Within r2SCAN, Co2VSe3 (P6_3/mmc) is found to have a bulk modulus K of 85 GPa.
Within the RPA on a reaction (on r2SCAN's orbitals), CuAu-ordered copper indium sulfide (P-4m2) is found to have an energy required to release solid sulfur (RPA) of 1.22 eV per S atom.
Within r2SCAN, the (211) surface plane of FeB-type manganese monoboride is found to have a work function of 4.5 eV.
Within r2SCAN, LiCaAs (Pnma) is found to have an E_form of -1.2 eV per atom.
Within r2SCAN, the (0001) surface plane of Hf3Nb2Ga3 (P6_3/mcm) is found to have a work function of 3.6 eV.
monoclinic AlNbO4 (C2/m) was studied in r2SCAN, where its modulus of elasticity in shear equals 67 GPa and its elastic modulus (E) equals 178 GPa.
Ba3Ga4 (Immm) was studied in r2SCAN (remark: the magnetic order is undecided), where its net spin moment equals 0.0 Bohr magnetons per atom.
Within r2SCAN, the (310) surface of zircon-type ScPO4 (I41/amd) is found to have an E_surf of 0.9 J m-2.